Calculated properties

Crystal	Space group	System	Theory	Result
BaTi4S8	#166	neutral O at an interstitial site, supercell size: 26 atoms	MS-B86bl	average DOS within approximately ±0.4 eV of the Fermi level 0.462 states/eV per atom
Ag2HgGeO2Te2	#5	-	PBEsol	theoretical density 7.652 g/cm³; mean distance to the closest neighbouring atom 2.181 angstrom; cell parameter a 12.85 angstrom; unit-cell parameter b 5.688 angstrom; unit-cell edge length c 4.768 angstrom; β angle of the conventional unit cell 104.9 degrees